* amorphous mixed oxide of indium, gallium and zinc in the atomic proportions 4:1:1, O atom (bonded to 4 In; 3.97 Å from the defect) at interstitial H (charge -1; as H on metal; nearest metals In at 1.9 Å, In at 2.0 Å, Ga at 2.8 Å, In at 3.0 Å and In at 3.1 Å): HSE06 on r2SCAN geometries (remark: such values missed their lab check; a learned potential made the glass; usually not the lowest form at this charge) ¹⁷O C_Q -1.80 MHz
* amorphous In-Ga-Zn oxide (In:Ga:Zn = 3:1:2), O atom (bonded to 1 In, 1 Ga and 1 Zn; 3.56 Å from the defect) at interstitial H (charge +1; as a hydroxyl; nearest metals Zn at 2.3 Å, Ga at 2.4 Å, Zn at 2.7 Å, In at 2.8 Å and Ga at 2.9 Å): DFT (r2SCAN) (remark: such values missed their lab check; a learned potential made the glass) ¹⁷O C_Q -4.36 MHz, EFG asymmetry parameter η 0.46
* amorphous InGaZnO4, O atom (bonded to 2 In, 1 Ga and 1 Zn at 1.91 to 2.60 Å), defect-free, quenched sample 7: LAK on r2SCAN geometries (remark: such values missed their lab check; a learned potential made the glass) ¹⁷O C_Q -1.86 MHz
* amorphous In-Ga mixed oxide with a molar In-to-Ga ratio of 1:1, O atom (bonded to 2 In and 1 Ga; 3.12 Å from the defect) at interstitial H (charge -1; as H on metal; nearest metals Ga at 1.7 Å, In at 2.0 Å, Ga at 3.3 Å, In at 3.3 Å and In at 3.4 Å): DFT (r2SCAN) (remark: such values missed their lab check; a learned potential made the glass; usually not the lowest form at this charge) ¹⁷O C_Q -5.28 MHz, EFG asymmetry parameter η 0.87
* amorphous In-Ga-Zn oxide (In:Ga:Zn = 2:1:1), O atom (bonded to 2 In and 2 Zn; 2.89 Å from the defect) at an O vacancy (charge 0; the missing O was bonded to 3 In and 1 Zn; nearest metals Zn at 1.7 Å, In at 2.1 Å, In at 2.1 Å, In at 2.6 Å and In at 3.5 Å): HSE06 on r2SCAN geometries (remark: such values missed their lab check; a learned potential made the glass) ¹⁷O C_Q 1.71 MHz
* amorphous mixed oxide of indium, gallium and zinc in the atomic proportions 1:3:2, O atom (bonded to 1 In, 2 Ga and 1 Zn; 2.87 Å from the defect) at an O vacancy (charge +2; the missing O was bonded to 1 In, 1 Ga and 1 Zn; nearest metals In at 2.4 Å, Zn at 2.4 Å, Ga at 3.2 Å, Ga at 3.3 Å and In at 3.4 Å): HSE06 on r2SCAN geometries (remark: such values missed their lab check; a learned potential made the glass; includes a lasting rearrangement of the glass) ¹⁷O C_Q -3.16 MHz
* amorphous mixed oxide of indium, gallium and zinc in the atomic proportions 1:1:2, O atom (bonded to 3 Zn; 3.03 Å from the defect) at interstitial H (charge -1; as H on metal; nearest metals Zn at 1.7 Å, Zn at 1.8 Å, Ga at 2.2 Å, Zn at 2.9 Å and Zn at 3.1 Å): DFT (r2SCAN) (remark: such values missed their lab check; a learned potential made the glass; usually not the lowest form at this charge; includes a lasting rearrangement of the glass) ¹⁷O C_Q 4.72 MHz, EFG asymmetry parameter η 0.07
* non-crystalline In₂O₃, O atom (bonded to 3 In at 2.06 to 2.13 Å), melt-quench model no. 1, without defects: DFT (r2SCAN) (remark: such values missed their lab check; a learned potential made the glass) ¹⁷O C_Q 4.35 MHz, EFG asymmetry parameter η 0.74
* amorphous mixed oxide of indium, gallium and zinc in the atomic proportions 2:2:1, O atom (bonded to 1 In, 1 Ga and 2 Zn at 1.84 to 2.27 Å), melt-quench model no. 4, without defects: r2SCAN with semicore states (remark: such values missed their lab check; a learned potential made the glass) ¹⁷O C_Q 2.10 MHz
* amorphous In-Zn mixed oxide with a molar In-to-Zn ratio of 1:3, O atom (bonded to 1 In and 3 Zn at 1.92 to 2.20 Å) (the higher in coupling of 2 such), melt-quench model no. 3, without defects: DFT (r2SCAN) (remark: such values missed their lab check; a learned potential made the glass) ¹⁷O C_Q 2.65 MHz, EFG asymmetry parameter η 0.61
* amorphous mixed oxide of indium, gallium and zinc in the atomic proportions 5:1:6, O atom (bonded to 2 In and 2 Zn; 2.60 Å from the defect) at interstitial H (charge +1; as a hydroxyl; nearest metals Zn at 2.5 Å, In at 2.6 Å, In at 2.7 Å, In at 3.1 Å and Ga at 3.2 Å): LAK on r2SCAN geometries (remark: such values missed their lab check; a learned potential made the glass) ¹⁷O C_Q 3.90 MHz
* amorphous Ga-Zn mixed oxide with a molar Ga-to-Zn ratio of 5:1, O atom (bonded to 2 Ga and 1 Zn at 1.84 to 2.10 Å), melt-quench model no. 2, without defects: r2SCAN with semicore states (remark: such values missed their lab check; a learned potential made the glass) ¹⁷O C_Q 5.15 MHz
* amorphous mixed oxide of indium, gallium and zinc in the atomic proportions 1:2:1, O atom (bonded to 2 In and 1 Ga; 3.63 Å from the defect) at interstitial H (charge -1; as H on metal; nearest metals Zn at 1.7 Å, In at 2.0 Å, In at 2.6 Å, Zn at 3.0 Å and Ga at 3.1 Å): HSE06 on r2SCAN geometries (remark: such values missed their lab check; a learned potential made the glass; usually not the lowest form at this charge) ¹⁷O C_Q -4.70 MHz
* amorphous In-Ga-Zn oxide (In:Ga:Zn = 3:1:1), O atom (bonded to 2 In and 1 Ga; 2.97 Å from the defect) at an O vacancy holding two H (charge +2; as one H on metal and a hydroxyl; the missing O was bonded to 1 In and 3 Zn; nearest metals In at 2.0 Å, Zn at 2.1 Å, Zn at 2.3 Å, Zn at 2.8 Å and Zn at 3.1 Å): HSE06 on r2SCAN geometries (remark: such values missed their lab check; a learned potential made the glass) ¹⁷O C_Q 3.37 MHz
* amorphous mixed oxide of indium, gallium and zinc in the atomic proportions 1:1:4, O atom (bonded to 2 Ga and 1 Zn; 1.82 Å from the defect) at interstitial H (charge -1; as a hydroxyl; nearest metals Ga at 2.4 Å, Zn at 2.5 Å, Zn at 2.6 Å, Ga at 2.8 Å and Ga at 3.0 Å): LAK on r2SCAN geometries (remark: such values missed their lab check; a learned potential made the glass; it may ionize in a larger cell; metals trap two of the electrons, and in HSE06 such forms are almost never as stable as charge +1) ¹⁷O C_Q 4.29 MHz
* amorphous mixed oxide of indium, gallium and zinc in the atomic proportions 2:3:1, O atom (bonded to 2 In and 1 Ga at 1.80 to 2.18 Å), melt-quench model no. 1, without defects: r2SCAN with semicore states (remark: such values missed their lab check; a learned potential made the glass) ¹⁷O C_Q 4.13 MHz
* amorphous Ga-Zn mixed oxide with a molar Ga-to-Zn ratio of 2:1, O atom (bonded to 3 Ga at 1.85 to 1.91 Å), melt-quench model no. 2, without defects: r2SCAN with semicore states (remark: such values missed their lab check; a learned potential made the glass) ¹⁷O C_Q 6.17 MHz
* amorphous mixed oxide of indium, gallium and zinc in the atomic proportions 2:1:2, O atom (bonded to 2 In and 2 Zn; 3.14 Å from the defect) at an O vacancy (charge 0; the missing O was bonded to 2 In and 2 Zn; nearest metals In at 2.0 Å, In at 2.2 Å, Zn at 2.6 Å, Zn at 3.1 Å and In at 3.7 Å): HSE06 on r2SCAN geometries (remark: such values missed their lab check; a learned potential made the glass; it may ionize in a larger cell) ¹⁷O C_Q 2.29 MHz
* amorphous In-Ga mixed oxide with a molar In-to-Ga ratio of 1:5, O atom (bonded to 3 Ga; 3.88 Å from the defect) at interstitial H (charge -1; as H on metal; nearest metals Ga at 1.6 Å, Ga at 2.0 Å, Ga at 2.4 Å, In at 3.1 Å and Ga at 3.2 Å): DFT (r2SCAN) (remark: such values missed their lab check; a learned potential made the glass; usually not the lowest form at this charge) ¹⁷O C_Q 3.65 MHz, EFG asymmetry parameter η 0.75
* amorphous In-Ga-Zn oxide (In:Ga:Zn = 4:2:3), O atom (bonded to 3 In and 1 Zn at 2.08 to 2.37 Å), defect-free, quenched sample 2: r2SCAN with semicore states (remark: such values missed their lab check; a learned potential made the glass) ¹⁷O C_Q 3.40 MHz
* amorphous In-Zn mixed oxide with a molar In-to-Zn ratio of 1:1, O atom (bonded to 1 In and 3 Zn at 2.00 to 2.08 Å), melt-quench model no. 4, without defects: DFT (r2SCAN) (remark: such values missed their lab check; a learned potential made the glass) ¹⁷O C_Q 3.49 MHz, EFG asymmetry parameter η 0.39
* non-crystalline Ga₂O₃, O atom (bonded to 3 Ga; 1.57 Å from the defect) at interstitial H (charge +1; as a hydroxyl; nearest metals Ga at 2.3 Å, Ga at 2.4 Å, Ga at 2.4 Å, Ga at 2.8 Å and Ga at 3.0 Å): HSE06 on r2SCAN geometries (remark: such values missed their lab check; a learned potential made the glass) ¹⁷O C_Q 2.72 MHz